1. near-interface O vacancy with both H and F added, for a-SiO₂ on a-InGaZnO₄, depth in a-InGaZnO₄ = 6.4 Å, relative to interface 1: HSE06 (remark: one site in one model; a nearby site is lower; a lower state of another sort isn't counted; a lower structure may be missing; not checked against measurements) energy to remove the bound H and F as free atoms at constant charge +2 8.24 eV, E_bind (free H and F atom reference, >0 = bound), EF = E_VBM of amorphous InGaZnO₄ 8.24 eV, Eb(H + F), free-atom reference, positive if bound, EF = E_VBM + Eg/2 of amorphous InGaZnO₄ 8.24 eV, energy released on binding a free H atom and a free F atom, EF = E_CBM of a-InGaZnO₄ 8.24 eV
2. a regular Si-Si bond with added H and F near the interface of SiO2 on Si(001) (model 3), 1.6 Å into the Si from interface 1: HISS (remark: one site in one model; the defect moves or rebonds away from this site; its depth differs with its charge; not checked against measurements) energy to remove the bound H and F as free atoms at constant charge +1 7.64 eV